Calculated properties

AlN(000-1) contacted by Rh by r2SCAN -> interfacial energy 2.43 J/m²
α-V3S(110)/rhombohedral CuInO2(01-12) stack by r2SCAN+rVV10 -> minimum atom–atom distance between film and substrate 1.79 Å, dipole potential step across the interface -0.05 eV
pyrochlore La2Zr2O7(110)/fcc Pd(110) stack by r2SCAN+rVV10 (remark: an idealized interface; this method failed its lab check) -> inverse interface capacitance (electronic response only) 3.9 m²/F, clamped-ion EOT penalty 1.3 Å
Si(110) contacted by ErPt2 by r2SCAN -> interfacial energy 0.02 J/m²
Pm-3m Ca3BiN(100) on I-42d SiO2(001) by r2SCAN+rVV10 with HSE06 band edges -> valence band discontinuity ΔEv (positive if higher in Ca3BiN) 5.94 eV, conduction band discontinuity ΔEc (positive if higher in Ca3BiN) -1.17 eV
rhombohedral As(0001)/tetragonal ZnSnAs2(101) stack by r2SCAN+rVV10 (remark: this method failed a lab check: work of separation) -> work of separation 0.27 J/m²
bcc Nb(110)/perovskite CaSnO3(001) stack by r2SCAN+rVV10 -> minimum atom–atom distance between film and substrate 2.07 Å, dipole potential step across the interface 1.34 eV
a-ZrO2 with a Ni3Sc overlayer by r2SCAN (remark: a learned potential made the glass) -> work function Φ of the detached electrode 3.463 eV, unrelaxed work of separation 3.172 J/m²
a-SiO2 with a La3Nb overlayer by r2SCAN (remark: a learned potential made the glass) -> WF_eff 3.089 eV, work function Φ of the detached electrode 2.661 eV
NiGe(101)/Ge(111) interface with Se substituted for Ge, sheet concentration of 1.79×10¹⁴ atoms/cm² by r2SCAN (remark: an idealized interface; this method failed its lab check) -> ΦBn 0.16 eV, hole Schottky barrier height 0.20 eV
a-Sr0.7Si0.3O1.3–4H-SiC interface by r2SCAN with hybrid band edges (remark: a learned potential made the glass; this method failed a lab check: barrier for electrons) -> conduction-band offset ΔEc (Sr0.7Si0.3O1.3 minus 4H-SiC) 0.612 eV
Si(110) contacted by Hf5Si3, with Te segregation by r2SCAN -> interfacial energy 1.05 J/m²
tetragonal MgF2(110)/thortveitite-type Lu2Si2O7(010) stack by r2SCAN+rVV10 -> work of separation 1.13 J/m², minimum atom–atom distance between film and substrate 1.99 Å, dipole potential step across the interface 1.16 eV
Cd2SeTe(110) contacted by AuGa2 by r2SCAN with HSE06 band edges (remark: this method failed a lab check: a barrier's change between two contacts on one III–V crystal; this method failed a lab check: a barrier's change between two nitrides or other such compounds on Si or Ge) -> n-type SBH 0.02 eV, p-type SBH 1.08 eV
Pb(111)/NiSi(011) (MnP structure) by r2SCAN+rVV10 -> work of separation 1.44 J/m², interfacial work of adhesion (bounded above by 2γ of the metal) 0.93 J/m², contact angle (CA) 0 °, metal–substrate distance 2.02 Å
tetragonal Si3Ge(112) [diamond structure (110)] contacted by hexagonal Ta2GaC(0001) by r2SCAN+rVV10 with HSE06 band edges (remark: this method failed a lab check: a barrier's change between two metals on one substrate) -> n-type SBH 0.29 eV, p-type SBH 0.53 eV
cubic TiN(100)/tetragonal MnF2(110) stack by r2SCAN+rVV10 -> minimum atom–atom distance between film and substrate 2.04 Å, dipole potential step across the interface -1.80 eV
6H-SiC(000-1) contacted by YAg by r2SCAN with HSE06 band edges (remark: this method failed its lab check) -> n-type SBH 1.73 eV, p-type SBH 1.17 eV
1L BiOBr/TiSe2 interface by r2SCAN+rVV10 -> unrelaxed work of separation W_sep 0.224 J/m², interlayer spacing at the contact 3.408 Å, contact work function 5.445 eV, VL shift on addition of the two-dimensional layer -0.085 eV
cubic CaTe(100) contacted by L10 NbIr(110) by r2SCAN+rVV10 with HSE06 band edges (remark: this method failed a lab check: a barrier's change between two metals on one substrate) -> n-type SBH 0.43 eV, p-type SBH 1.59 eV
tetragonal Si3Ge(110) [diamond structure (100)] contacted by orthorhombic ZrSi(010) by r2SCAN+rVV10 with HSE06 band edges (remark: this method failed a lab check: a barrier's change between two metals on one substrate) -> n-type SBH 0.68 eV, p-type SBH 0.14 eV
Fd-3m LaNi2(100) on Pca21 HfO2(100) by r2SCAN+rVV10 (remark: this method failed a lab check: work of separation) -> work of separation 2.00 J/m²
interstitial O at the type-B CoSi2(111)/Si(111) interface, sheet concentration of 0.65×10¹⁴ atoms/cm² by r2SCAN (remark: the contact is strongly strained; an idealized interface; this method failed its lab check) -> E_seg (from bulk Si) 0.02 eV, bulk-to-interface segregation energy ΔE_seg (CoSi2 bulk reference) -1.23 eV
junction between InxAl1−xAs (x = 0.125) and AlAs1−xSbx (x = 0.125) grown on GaAs(001) by HSE06 with spin–orbit coupling -> conduction band discontinuity ΔEc (positive if higher in AlAs0.875Sb0.125) -0.086 eV, valence band discontinuity ΔEv (positive if higher in In0.125Al0.875As) -0.159 eV, theoretical bandgap of In0.125Al0.875As 1.869 eV, theoretical bandgap of AlAs0.875Sb0.125 1.624 eV